Relaxed structures from a DFT study of Si on Ga's site at the Ga core of the perfect 60° dislocation in GaP (F-43m)

They can include metastable forms and reference structures, such as a clean host or a free molecule. Learned potentials proposed many of the starting structures, and made any amorphous part.

The defect in the dipole's cell (Ga287P288Si, charge -1), relaxed in r2SCAN:
576
Lattice="18.2202 -18.9769 -0.8794 21.7806 18.9769 0.4988 0 0 15.4207" pbc="T T T"
P 23.841 -0.394 -0.203
P 22.122 -3.556 0.005
Ga 17.616 -2.769 -0.011
Ga 24.338 -2.736 0.003
P 20.067 -6.719 0.146
Ga 22.285 -5.924 0.125
P 15.466 -3.611 0.07
P 19.853 -16.206 0.187
Ga 15.496 -15.423 0.231
Ga 22.142 -15.409 0.189
P 22.299 -13.036 0.217
Ga 24.573 -12.272 0.235
Ga 17.863 -12.249 0.241
P 17.904 -9.888 0.244
P 24.623 -9.875 0.213
Ga 20.121 -9.085 0.202
P 26.881 -6.638 0.187
Ga 15.629 -5.96 0.203
Ga 29.133 -5.732 0.245
P 29.165 -3.274 0.152
P 15.647 -13.062 0.297
Ga 26.877 -9.06 0.252
P 10.665 -0.661 0.266
Ga 13.514 -9.137 0.357
P 13.462 -6.806 0.36
Ga 11.187 -2.93 0.385
Ga 31.622 -2.616 0.431
P 11.31 -9.921 0.48
P 32.207 -0.283 0.546
Ga 9.107 -6.133 0.589
P 38.911 -0.421 0.621
Ga 34.53 0.406 0.599
P 6.885 -6.787 0.697
P 9.098 -3.844 0.707
Ga 4.987 -2.749 0.842
P 35.054 2.745 0.785
Ga 33.126 6.742 0.914
P 5.529 -0.43 1.032
Ga 7.875 0.299 1.043
Ga 1.184 0.424 1.003
Si 30.878 3.792 0.966
P 30.885 6.027 1.022
P 8.491 2.633 1.107
Ga 28.663 9.876 1.131
P 28.779 3.065 1.166
Ga 10.912 3.323 1.234
P 10.881 5.779 1.213
Ga 26.475 6.842 1.244
P 13.132 9.091 1.231
P 26.45 9.159 1.245
P 24.327 5.957 1.332
Ga 13.126 6.665 1.285
P 19.874 9.079 1.335
Ga 15.389 9.881 1.301
Ga 22.09 9.885 1.316
P 22.148 12.247 1.336
P 15.453 12.272 1.297
Ga 17.725 13.036 1.344
Ga 24.362 13.071 1.305
P 15.623 2.729 1.419
Ga 24.461 3.605 1.395
P 17.694 5.914 1.367
Ga 19.912 6.712 1.369
P 17.925 15.403 1.395
P 24.539 15.426 1.374
Ga 20.209 16.213 1.41
P 13.863 -0.512 1.502
P 22.312 2.756 1.479
Ga 17.84 3.543 1.452
Ga 16.011 0.37 1.602
P 20.522 -0.418 1.694
P 27.156 -0.316 1.703
Ga 22.692 0.407 1.682
P 18.758 -3.57 1.938
Ga 20.946 -2.765 1.904
Ga 29.085 0.862 1.869
P 25.58 -3.494 1.975
Ga 14.347 -2.812 1.979
Ga 27.842 -2.633 2.017
P 16.53 -16.231 2.15
Ga 18.78 -15.405 2.12
Ga 21.192 -12.242 2.144
P 21.243 -9.87 2.133
Ga 23.485 -9.08 2.13
P 16.743 -6.742 2.131
P 23.451 -6.698 2.068
Ga 18.934 -5.93 2.065
Ga 25.689 -5.879 2.091
P 18.95 -13.04 2.162
Ga 14.599 -12.241 2.24
P 27.998 -9.909 2.198
Ga 16.806 -9.093 2.176
P 30.266 -6.605 2.203
P 14.61 -9.903 2.271
Ga 12.37 -6.037 2.304
Ga 32.557 -5.874 2.334
P 12.257 -3.718 2.29
Ga 10.225 -9.167 2.435
P 32.718 -3.485 2.368
Ga 35.065 -2.749 2.442
P 10.2 -6.862 2.488
P 35.567 -0.412 2.528
Ga 37.859 0.4 2.544
Ga 5.845 -5.972 2.649
Ga 31.368 0.658 2.555
P 5.935 -3.633 2.745
Ga 8.146 -2.972 2.675
Ga 34.094 3.647 2.718
P 31.862 2.977 2.798
P 34.172 5.971 2.83
P 2.224 -0.395 2.921
P 8.765 -0.705 2.997
Ga 4.511 0.413 2.956
P 5.013 2.754 2.993
Ga 7.365 3.479 3.029
P 7.467 5.877 3.049
Ga 29.788 6.809 2.999
P 29.777 9.121 3.025
P 27.59 6.083 3.147
Ga 9.751 6.635 3.12
Ga 12.009 9.937 3.138
P 12.171 2.612 3.2
Ga 27.665 3.776 3.159
P 14.302 5.89 3.236
P 16.519 9.079 3.237
P 23.182 9.094 3.241
Ga 25.373 9.92 3.19
P 25.411 12.26 3.22
Ga 12.619 0.241 3.319
P 25.586 2.806 3.32
Ga 14.408 3.498 3.305
P 21.036 5.923 3.305
Ga 16.542 6.697 3.279
Ga 23.227 6.738 3.265
Ga 18.759 9.868 3.26
P 18.827 12.238 3.269
Ga 21.067 13.042 3.271
P 21.27 15.405 3.326
Ga 23.514 16.245 3.313
P 19.004 2.751 3.406
Ga 21.194 3.56 3.392
P 17.193 -0.424 3.576
P 23.86 -0.405 3.647
Ga 19.369 0.395 3.583
Ga 26.001 0.48 3.607
Ga 17.619 -2.766 3.844
P 15.469 -3.606 3.925
P 22.125 -3.558 3.86
Ga 24.346 -2.749 3.867
P 19.852 -16.205 4.039
Ga 22.142 -15.409 4.042
P 20.067 -6.718 4
P 26.882 -6.639 4.044
Ga 22.287 -5.926 3.981
P 29.172 -3.283 4.021
Ga 15.48 -15.42 4.085
P 22.299 -13.036 4.071
Ga 24.573 -12.272 4.09
Ga 17.862 -12.249 4.097
P 17.903 -9.887 4.099
P 24.623 -9.875 4.068
Ga 20.12 -9.085 4.058
Ga 26.878 -9.063 4.107
Ga 15.634 -5.953 4.058
Ga 29.138 -5.745 4.103
P 10.663 -0.664 4.121
P 15.645 -13.06 4.155
Ga 13.523 -9.123 4.216
P 13.468 -6.795 4.216
Ga 11.186 -2.933 4.239
P 11.326 -9.902 4.34
Ga 31.631 -2.62 4.288
Ga 9.106 -6.138 4.444
P 6.886 -6.799 4.548
P 38.916 -0.419 4.454
P 32.261 -0.287 4.475
Ga 34.573 0.418 4.477
P 9.097 -3.849 4.561
P 35.027 2.761 4.642
Ga 4.986 -2.748 4.697
Ga 1.188 0.425 4.847
Ga 30.881 3.801 4.841
Ga 33.117 6.763 4.786
P 5.527 -0.429 4.888
Ga 7.873 0.299 4.899
P 30.894 6.096 4.893
P 8.489 2.633 4.963
Ga 28.668 9.86 4.985
P 28.739 2.995 5.061
Ga 10.912 3.323 5.089
P 10.88 5.779 5.069
Ga 13.126 6.665 5.14
Ga 26.499 6.792 5.111
P 13.132 9.09 5.087
P 26.461 9.122 5.095
P 15.455 12.27 5.145
P 17.692 5.916 5.222
P 24.336 5.943 5.187
Ga 19.91 6.713 5.225
P 19.872 9.08 5.191
Ga 15.389 9.879 5.153
Ga 22.087 9.887 5.173
P 22.147 12.249 5.192
Ga 17.726 13.037 5.195
Ga 24.359 13.077 5.157
P 17.928 15.405 5.242
P 24.537 15.431 5.228
P 15.621 2.73 5.273
P 22.332 2.752 5.33
Ga 17.838 3.544 5.307
Ga 24.491 3.59 5.263
Ga 20.213 16.215 5.26
P 13.861 -0.511 5.355
P 20.536 -0.417 5.546
Ga 16.009 0.371 5.455
Ga 22.713 0.403 5.545
P 27.171 -0.339 5.584
P 18.76 -3.569 5.792
P 25.579 -3.506 5.838
Ga 14.346 -2.811 5.833
Ga 20.949 -2.766 5.761
P 23.449 -6.702 5.925
Ga 18.935 -5.929 5.92
Ga 27.841 -2.649 5.89
Ga 29.099 0.836 5.853
P 16.53 -16.227 6
Ga 18.778 -15.403 5.972
P 18.95 -13.039 6.017
Ga 21.192 -12.242 5.999
P 21.242 -9.871 5.987
Ga 16.807 -9.093 6.033
Ga 23.484 -9.083 5.986
P 16.745 -6.741 5.986
Ga 25.687 -5.887 5.951
Ga 14.593 -12.243 6.1
P 14.612 -9.903 6.128
P 27.997 -9.91 6.054
P 30.267 -6.608 6.062
P 12.256 -3.716 6.146
Ga 12.37 -6.035 6.16
Ga 32.56 -5.883 6.183
P 32.731 -3.5 6.215
Ga 10.223 -9.166 6.292
P 10.201 -6.86 6.345
Ga 35.078 -2.751 6.294
P 35.633 -0.421 6.371
Ga 37.898 0.402 6.389
Ga 5.846 -5.973 6.499
Ga 8.146 -2.971 6.528
Ga 31.402 0.671 6.484
P 5.936 -3.634 6.597
Ga 34.083 3.636 6.612
P 31.887 2.953 6.732
P 34.171 5.965 6.69
P 2.215 -0.393 6.775
Ga 4.505 0.413 6.812
P 5.009 2.753 6.848
P 8.766 -0.704 6.851
Ga 7.363 3.478 6.884
P 7.465 5.877 6.904
Ga 29.794 6.818 6.857
P 29.772 9.129 6.893
P 27.611 6.035 7.016
Ga 9.751 6.634 6.976
Ga 12.009 9.935 6.994
Ga 25.373 9.922 7.026
P 12.172 2.614 7.055
Ga 27.693 3.706 7.084
P 14.302 5.891 7.091
Ga 16.542 6.7 7.135
Ga 23.229 6.732 7.116
P 16.518 9.082 7.093
P 23.184 9.09 7.09
Ga 18.758 9.871 7.116
P 18.825 12.242 7.124
P 25.411 12.261 7.065
Ga 21.065 13.046 7.126
Ga 12.621 0.242 7.174
P 25.586 2.786 7.198
Ga 14.409 3.499 7.161
Ga 21.198 3.558 7.241
P 21.036 5.921 7.155
P 21.266 15.41 7.182
Ga 23.512 16.247 7.169
P 19.006 2.75 7.256
P 17.19 -0.425 7.425
Ga 19.365 0.394 7.429
P 23.87 -0.409 7.511
Ga 26.027 0.458 7.507
P 22.123 -3.561 7.716
Ga 17.618 -2.767 7.698
Ga 24.343 -2.752 7.729
Ga 22.285 -5.928 7.838
P 15.468 -3.607 7.779
P 19.845 -16.204 7.896
Ga 22.137 -15.41 7.898
P 22.298 -13.037 7.926
Ga 24.572 -12.273 7.945
P 24.622 -9.876 7.924
Ga 20.121 -9.086 7.913
P 20.066 -6.72 7.856
P 26.882 -6.641 7.903
Ga 15.633 -5.954 7.913
P 29.179 -3.284 7.884
Ga 15.496 -15.42 7.95
P 15.651 -13.06 8.01
Ga 17.864 -12.249 7.953
P 17.905 -9.887 7.955
Ga 26.877 -9.063 7.964
Ga 29.137 -5.739 7.962
P 10.663 -0.66 7.976
Ga 13.52 -9.126 8.07
P 13.468 -6.797 8.071
Ga 11.187 -2.929 8.095
Ga 31.656 -2.646 8.141
P 11.324 -9.908 8.195
Ga 9.106 -6.132 8.299
P 32.393 -0.364 8.284
P 38.914 -0.415 8.321
Ga 34.648 0.405 8.316
P 6.885 -6.786 8.405
P 9.098 -3.844 8.417
P 35.061 2.754 8.513
Ga 4.987 -2.752 8.551
Ga 33.103 6.752 8.641
P 5.525 -0.431 8.742
Ga 1.185 0.426 8.709
Ga 30.855 3.763 8.729
Ga 7.872 0.298 8.753
P 8.489 2.633 8.817
P 30.885 6.073 8.752
Ga 28.663 9.878 8.84
Ga 10.912 3.323 8.944
P 10.88 5.78 8.924
Ga 26.486 6.824 8.931
P 13.132 9.092 8.944
P 26.453 9.146 8.935
P 28.741 2.901 9.006
P 24.335 5.94 9.036
Ga 13.125 6.666 8.996
P 19.874 9.08 9.044
Ga 15.388 9.884 9.011
Ga 22.091 9.886 9.024
P 22.148 12.249 9.044
P 15.451 12.275 9.006
Ga 24.362 13.073 9.009
P 15.625 2.731 9.128
Ga 24.48 3.581 9.123
P 17.694 5.916 9.076
Ga 19.913 6.712 9.078
Ga 17.723 13.039 9.052
P 17.927 15.407 9.102
P 24.537 15.428 9.081
Ga 20.211 16.219 9.118
P 13.864 -0.51 9.21
P 22.317 2.752 9.184
Ga 17.843 3.544 9.16
Ga 16.014 0.372 9.309
P 20.515 -0.422 9.391
Ga 22.684 0.4 9.385
P 27.197 -0.335 9.466
P 18.755 -3.572 9.646
Ga 20.944 -2.769 9.613
P 25.572 -3.512 9.695
Ga 14.348 -2.809 9.688
Ga 27.827 -2.626 9.738
Ga 18.777 -15.405 9.836
P 21.24 -9.874 9.843
Ga 23.481 -9.086 9.842
P 16.743 -6.742 9.84
P 23.444 -6.708 9.78
Ga 18.933 -5.931 9.775
Ga 25.68 -5.887 9.807
P 16.53 -16.229 9.871
P 18.95 -13.041 9.873
Ga 21.191 -12.245 9.855
P 27.997 -9.909 9.91
Ga 16.806 -9.094 9.887
P 30.266 -6.603 9.922
Ga 14.593 -12.244 9.952
P 14.612 -9.904 9.981
Ga 12.372 -6.032 10.014
P 12.258 -3.713 10
Ga 10.224 -9.158 10.141
Ga 32.558 -5.878 10.051
P 32.728 -3.497 10.091
Ga 29.11 0.774 10.122
P 10.203 -6.854 10.199
Ga 35.073 -2.748 10.155
Ga 31.461 0.592 10.209
P 35.624 -0.419 10.257
Ga 37.888 0.4 10.262
Ga 5.846 -5.973 10.359
Ga 8.146 -2.971 10.384
P 5.935 -3.634 10.456
Ga 34.073 3.629 10.468
P 34.175 5.961 10.54
P 2.216 -0.394 10.633
P 31.895 2.909 10.604
P 8.765 -0.704 10.707
Ga 4.505 0.412 10.667
P 5.01 2.753 10.702
Ga 7.363 3.478 10.739
Ga 29.782 6.835 10.688
P 29.773 9.145 10.745
Ga 27.646 3.824 10.847
P 7.466 5.877 10.76
Ga 9.751 6.635 10.831
P 12.173 2.614 10.91
P 14.303 5.891 10.946
P 27.574 6.127 10.852
P 16.519 9.082 10.948
P 23.184 9.092 10.945
Ga 12.008 9.94 10.852
Ga 25.374 9.921 10.881
P 25.411 12.261 10.922
Ga 12.621 0.242 11.029
P 25.587 2.781 11.044
Ga 14.41 3.499 11.015
P 21.038 5.922 11.011
Ga 16.543 6.699 10.989
Ga 23.231 6.735 10.964
Ga 18.76 9.87 10.97
P 18.826 12.241 10.979
Ga 21.066 13.046 10.98
P 21.266 15.409 11.037
Ga 23.512 16.245 11.024
P 19.005 2.751 11.114
Ga 21.198 3.558 11.098
P 17.192 -0.424 11.283
Ga 19.368 0.394 11.286
Ga 25.951 0.412 11.311
P 23.796 -0.416 11.352
P 15.469 -3.606 11.635
P 22.112 -3.568 11.57
Ga 17.618 -2.766 11.553
Ga 24.327 -2.75 11.575
P 20.062 -6.724 11.711
Ga 22.279 -5.932 11.692
P 29.175 -3.264 11.733
P 19.855 -16.207 11.751
Ga 15.478 -15.424 11.815
Ga 22.143 -15.41 11.753
P 22.3 -13.037 11.782
Ga 17.862 -12.251 11.808
Ga 24.573 -12.272 11.801
P 17.901 -9.89 11.81
P 24.623 -9.875 11.779
Ga 20.118 -9.089 11.769
Ga 26.878 -9.058 11.819
P 26.882 -6.637 11.757
Ga 15.635 -5.953 11.768
Ga 29.135 -5.721 11.818
P 10.663 -0.66 11.831
P 15.648 -13.064 11.865
Ga 13.525 -9.12 11.922
P 13.469 -6.793 11.925
Ga 11.187 -2.929 11.95
P 11.329 -9.895 12.045
Ga 31.654 -2.592 12.006
Ga 9.107 -6.133 12.154
P 38.914 -0.42 12.186
P 32.324 -0.295 12.194
Ga 34.588 0.4 12.193
P 6.887 -6.792 12.265
P 9.098 -3.845 12.272
Ga 4.986 -2.748 12.407
P 35.036 2.749 12.381
Ga 30.853 3.808 12.543
Ga 33.113 6.77 12.479
P 5.525 -0.429 12.598
Ga 7.872 0.299 12.609
Ga 1.186 0.423 12.569
P 30.893 6.106 12.584
Ga 29.048 0.829 12.715
P 8.489 2.633 12.672
Ga 28.668 9.869 12.701
P 28.678 3.118 12.783
Ga 10.912 3.323 12.799
P 10.881 5.78 12.779
Ga 26.475 6.841 12.793
P 13.133 9.091 12.799
P 26.45 9.158 12.804
P 17.694 5.916 12.931
P 24.331 5.947 12.892
Ga 13.126 6.666 12.851
Ga 19.913 6.713 12.931
P 19.874 9.08 12.899
Ga 15.39 9.881 12.867
Ga 22.09 9.886 12.878
P 22.147 12.249 12.9
P 15.454 12.271 12.864
Ga 17.724 13.037 12.909
Ga 24.361 13.072 12.865
P 24.537 15.428 12.937
P 15.623 2.729 12.983
P 22.323 2.756 13.045
Ga 17.84 3.544 13.016
Ga 24.485 3.589 12.951
P 17.926 15.404 12.961
Ga 20.21 16.215 12.975
P 13.864 -0.511 13.066
Ga 16.013 0.37 13.165
P 20.514 -0.42 13.258
P 27.123 -0.304 13.289
Ga 22.682 0.404 13.25
P 18.755 -3.573 13.503
P 25.571 -3.499 13.541
Ga 14.347 -2.811 13.544
Ga 20.943 -2.767 13.469
P 23.446 -6.703 13.635
Ga 18.933 -5.932 13.631
Ga 27.814 -2.585 13.569
P 16.542 -16.234 13.717
Ga 18.785 -15.405 13.686
P 18.952 -13.041 13.728
Ga 21.193 -12.243 13.71
P 21.242 -9.872 13.698
Ga 16.804 -9.096 13.743
Ga 23.483 -9.083 13.696
P 16.742 -6.744 13.696
Ga 25.682 -5.878 13.658
Ga 14.594 -12.247 13.804
P 14.608 -9.907 13.836
P 27.998 -9.908 13.764
P 30.266 -6.604 13.772
Ga 12.371 -6.034 13.869
Ga 32.558 -5.876 13.904
P 12.257 -3.715 13.856
P 32.722 -3.495 13.943
Ga 10.225 -9.161 13.994
Ga 35.067 -2.753 14.013
P 10.201 -6.857 14.056
P 35.607 -0.423 14.115
Ga 37.878 0.397 14.123
Ga 31.102 0.635 14.068
Ga 5.845 -5.969 14.213
Ga 8.147 -2.97 14.24
P 5.936 -3.631 14.31
Ga 34.047 3.632 14.327
P 34.167 5.961 14.384
P 2.217 -0.396 14.492
Ga 4.507 0.412 14.525
P 31.818 2.94 14.491
Ga 29.781 6.814 14.526
P 8.767 -0.704 14.562
P 5.012 2.753 14.559
Ga 7.364 3.478 14.595
P 7.466 5.877 14.615
P 29.779 9.126 14.611
Ga 27.637 3.832 14.696
P 27.571 6.132 14.724
Ga 9.751 6.635 14.686
Ga 12.008 9.939 14.705
Ga 25.369 9.928 14.745
P 12.173 2.613 14.766
P 14.303 5.89 14.801
Ga 16.543 6.698 14.845
Ga 23.226 6.737 14.819
P 16.52 9.081 14.804
P 23.182 9.094 14.802
Ga 18.76 9.869 14.826
P 18.827 12.239 14.836
P 25.41 12.265 14.781
Ga 21.067 13.043 14.837
Ga 12.622 0.242 14.884
P 25.581 2.822 14.913
Ga 14.41 3.498 14.871
P 21.035 5.923 14.868
P 21.267 15.406 14.894
Ga 23.513 16.242 14.881
P 19.002 2.749 14.969
Ga 21.192 3.561 14.951
P 17.188 -0.427 15.142
Ga 19.362 0.393 15.147
Ga 25.985 0.488 15.142
